Simulation summary

Cu8SbAs3 (Amm2) by r2SCAN meta-GGA → density of states N(E) averaged over approximately E_F ± 0.4 eV 0.304 states/eV per atom
Si2TiW (P-6m2, hexagonal), Ga_Si, 12.5% Ga by vdW-DF-cx → density of states N(E) averaged over approximately E_F ± 0.4 eV 0.561 states/eV per atom
BiSe4Ta (P-6m2, hexagonal), Mg_Bi, under -1.5% of biaxial strain in the (0001) plane, 1 in 4 by rev-vdW-DF2 → density of states N(E) averaged over approximately E_F ± 0.4 eV 0.646 states/eV per atom
Al4C5HfZr (R3m, rhombohedral), V_Al^{0} (site 4 of 4), 33-atom cell by GGA-PBE (remark: doubtful) → density of states N(E) averaged over approximately E_F ± 0.4 eV 0.290 states/eV per atom
AgMg (R-3m, rhombohedral) by GGA-PBE → density of states N(E) averaged over approximately E_F ± 0.4 eV 0.295 states/eV per atom, orientationally averaged unscreened plasma frequency 8.422 eV, bare in-plane plasma frequency ω_p,ab 8.457 eV, intraband plasma energy for polarisation parallel to the c axis 8.351 eV, ρ × λ (directional average) 9.299 10⁻¹⁶ Ω m², basal-plane ρλ 9.204 10⁻¹⁶ Ω m²
CuNa2S4Ti (P-6m2, hexagonal) by GGA-PBE → density of states N(E) averaged over approximately E_F ± 0.4 eV 0.532 states/eV per atom
C2Sc3Tl2V3 (P-4m2, tetragonal) by GGA-PBE → density of states N(E) averaged over approximately E_F ± 0.4 eV 0.638 states/eV per atom, spin polarization around the Fermi energy 4.50 %, maximum site-projected spin moment 1.026 Bohr magnetons
khatyrkite (Al2Cu), Ga_Al, 1 in 16 by GGA-PBE → density of states N(E) averaged over approximately E_F ± 0.4 eV 0.349 states/eV per atom
NiPd3Pt2Si3 (Pm, monoclinic) by r2SCAN meta-GGA → density of states N(E) averaged over approximately E_F ± 0.4 eV 0.227 states/eV per atom
Hf3MoN6Ti2 (Pm, monoclinic), Cl_N (next to 1 Hf, 2 Mo and 3 Ti), 8.33% Cl by GGA-PBEsol → density of states N(E) averaged over approximately E_F ± 0.4 eV 0.341 states/eV per atom
Mg6P2SbAs (C2/m) by GGA-PBE → density of states N(E) averaged over approximately E_F ± 0.4 eV 0.165 states/eV per atom
Pt3LiPd (P2/m) by LAK → density of states N(E) averaged over approximately E_F ± 0.4 eV 0.762 states/eV per atom